Simulation summary

TaWCo3Cu [R3m], -0.5% biaxial strain in the (0001) plane / DFT-PBEsol / density of states within about 0.2 eV of the Fermi level: 1.298 states/eV per atom
IrSi [Pm-3m], on the lattice of CoSi / DFT (LDA) / density of states within about 0.2 eV of the Fermi level: 0.872 states/eV per atom / mean Fermi velocity: 4.196 10⁵ m/s
Ti2SSe3, sheet / DFT-PBEsol / density of states within about 0.2 eV of the Fermi level: 0.214 states/eV per atom
B2 CoAl / DFT-PBE / density of states within about 0.2 eV of the Fermi level: 0.441 states/eV per atom / mean Fermi velocity: 3.130 10⁵ m/s